PBEsol + transition-state theory with r2SCAN vibrations gives lanthanum disilicide (I41/amd) (off-stoichiometric, +0.2 at.% La) (remark: the same calculation in r2SCAN missed its lab check on diffusion in compounds; leaves out a mechanism that could be faster; a lower path may exist) an Arrhenius activation energy of the c-axis mass-transport diffusion coefficient of La (not the tracer coefficient) at 300 °C of 3.13 eV, a base-10 logarithm of the net-transport diffusion coefficient of lanthanum along [001], as distinct from its tracer value, in cm²/s at 100 °C of -48.9, a base-10 logarithm of the net-transport diffusion coefficient of lanthanum along [001], as distinct from its tracer value, in cm²/s at 300 °C of -34.2 and a base-10 logarithm of the net-transport diffusion coefficient of lanthanum along [001], as distinct from its tracer value, in cm²/s at 400 °C of -30.1.